First-principles data

According to PBE+D3(BJ), Ga incorporated on the Sn sublattice (Ga<sub>Sn</sub>) (site 1 of 2) in HfTiSn<sub>2</sub>S<sub>8</sub> [P3m1, #156] (substituted fraction x = 1/6) has a unit-cell edge length a of 3.570 Å, a length of lattice vector c of 22.46 Å, an average distance from the impurity site to the 6 nearest atoms of 2.468 Å and a change in average atomic volume of -2.700 %.
At the r2SCAN meta-GGA level, ScRu [R-3m, #166] shows a DOS within ~0.4 eV of E<sub>F</sub> of 0.830 states/eV per atom.
According to GGA-PBEsol, RbKSn<sub>2</sub>O<sub>3</sub> [R-3m, #166] (biaxially strained by +1% in the ordered crystal's own (0001) plane) has a unit-cell edge length a of 6.156 Å and a length of lattice vector c of 14.34 Å.
At the SCAN level, HfGeO<sub>4</sub> [P2<sub>1</sub>/c, #14] shows a CBM effective mass of 0.43 m_e.
According to Stillinger-Weber (force field), HgZnSe<sub>2</sub> [P3m1, #156] has an average volume per atom of 25.3 Å³/atom.
At the HSE06 hybrid DFT level, Nb incorporated on the Hf sublattice (Nb<sub>Hf</sub>) (next to 1 S and 5 Se) in a sheet of Hf<sub>2</sub>ZrS<sub>2</sub>Se<sub>4</sub> (substituted fraction x = 1/6) shows a calculated HOMO-LUMO gap of 0.743 eV.
According to GGA-PBE, a (11-20)-oriented surface of w-BN (5.1 Å thick) has a surface energy of 2.08 J/m².
According to GGA-PBE, a (010)-oriented surface of TiNbGe<sub>2</sub> [Cmmm, #65] (9.4 Å thick) has a DOS within ~0.2 eV of E<sub>F</sub> of 0.670 states/eV per atom.
According to PBE+D3(BJ), SnGeSe<sub>4</sub> [P2/m, #10] has an average volume per atom of 23.7 Å³/atom.
According to r2SCAN meta-GGA, Mo3VS8 [Pmm2] has a DOS within ~0.4 eV of E<sub>F</sub> of 0.223 states/eV per atom.
According to rev-vdW-DF2, Ge<sub>4</sub>S<sub>2</sub>SeTe [Cm, #8] has an average layer spacing d<sub>avg</sub> of 10.93 Å.
At the EAM (force field) level, Ni<sub>2</sub>Cu<sub>3</sub>Au<sub>3</sub> [P2/m, #10] shows a Voigt–Reuss–Hill shear modulus of 30.85 GPa, an E<sub>VRH</sub> of 84.97 GPa, a maximum zone-centre vibrational frequency of the computational cell of 226.5 cm-1, an enthalpy of mixing ΔH<sub>mix</sub> from the R-3m end members NiCu<sub>3</sub> and NiAu<sub>3</sub> of -76.90 meV atom⁻¹, a ν<sub>H</sub> of 0.377 and a polycrystalline longitudinal sound velocity of 3.377 km/s.
At the GGA-PBEsol level, a (0001)-oriented surface of CoNi<sub>3</sub> [P6<sub>3</sub>/mmc, #194] (4.0 Å thick) shows a magnetic moment per atom of 0.92 Bohr magnetons per atom.
According to GGA-PBEsol, AlGaSb2 [P-4m2] has a bulk modulus B of 53 GPa.
At the BLYP level, a (110)-oriented surface of AlAs (10.1 Å thick) shows a calculated E<sub>g</sub> of 1.01 eV. Measurements on bulk AlAs (F-43m) find a band gap of 2.17 eV (300 K, indirect).
At the GGA-PBEsol level, the (11-20) surface of alpha-NiS [P63/mmc] (5.1 Å film) shows a WF of 5.19 eV.
At the rev-vdW-DF2 level, Sr2Ni2SiGe [Pmm2] shows a DOS within ~0.4 eV of E<sub>F</sub> of 0.813 states/eV per atom.
According to WC, Cs2TiPCl(11-20) surface [P-6m2] (8.5 Å film) has a DOS within ~0.2 eV of E<sub>F</sub> of 0.493 states/eV per atom, a spin polarization near E<sub>F</sub> of 1.83 % and a largest atomic spin magnetic moment of 0.533 μ_B.
According to PW91, F incorporated on the N sublattice (F<sub>N</sub>) (next to 2 Hf and 4 Zr) in HfZr<sub>5</sub>N<sub>6</sub> [C2/m, #12] (doped with 8.33% fluorine) has a DOS within ~0.4 eV of E<sub>F</sub> of 0.329 states/eV per atom.
According to PET-OMat-S+D3(BJ) (machine-learned potential), InGa4AsP4 [I-4] has a bulk modulus B of 75 GPa.
According to PBEsol+D3(BJ), a (010)-oriented surface of SnSiO<sub>4</sub> [Cmmm, #65] (13.0 Å thick) (remark: doubtful: it includes the strain energy of another functional's geometry) has a surface energy of 1.61 J/m².
At the r2SCAN meta-GGA level, a (11-20)-oriented surface of delta-WN [P-6m2, #187] (8.5 Å thick) shows a WF of 4.54 eV. Measurements on WN (phase not stated) find a work function of 5 eV (capacitor top electrode material).
At the PET-OMat-S (machine-learned potential) level, Hf<sub>2</sub>TaNb<sub>2</sub>C<sub>5</sub> [C2/m, #12] shows an average volume per atom of 11.8 Å³/atom.
At the DFT-LDA level, a sheet of 1T-TiSe2 [P-3m1] (1 layer) shows a cleaving energy of 0.30 J/m².